Computed values

Crystal  Space group  Method  me* [m0]
SrCO3  Pnma, #62  PBEsol+D3  0.59